Calculated properties

Crystal, Functional, "C–N distance in the transition state, breaking bond [Å]", "abs(ν_imag) at the TS, rigid slab [cm⁻¹]", Transition-state net Bader charge of the adsorbate [e], "ZPE correction to E_a,fwd [eV]"
the reaction CH3N(CH)CH3* → N(CH3)2* + CH* on Al-terminated D023-ZrAl3(110), rev-vdW-DF2, 2.25, 232, -1.90, -0.09